Calculated properties

r2SCAN+rVV10 run on Pd-doped Cu(111)/bilayer graphene coincidence interface, energetically preferred site, 0.66 nm² of interface per solute atom, supercell of 12:13 surface unit cells, rotated 16.1°, graphene strain -1.5% and -1.5% (remark: an idealized interface, with no sites tried inside the graphene) finished: shortest Pd-Cu distance from the solute = 2.56 angstrom, shortest Pd-C distance from the solute = 3.14 angstrom, Bader partial charge of the Pd impurity atom = -0.37 e, Voronoi volume of the Pd solute = 14.8 Å^3